perovskite SrHfO3 with 2 Er for Hf and 1 O vacancy in 8 formula units, lowest arrangement found, stress-free, space group Pm, pseudocubic axes a ≤ b ≤ c by PBEsol on r2SCAN+rVV10 geometries (remark: not checked against measurements) → mean Born effective charge of Er along a 2.86 e, mean Born effective charge of Er along b 4.22 e, mean Born effective charge of Er along c 4.27 e, mean Born effective charge of O along a -2.61 e, mean Born effective charge of O along b -2.66 e, mean Born effective charge of O along c -2.66 e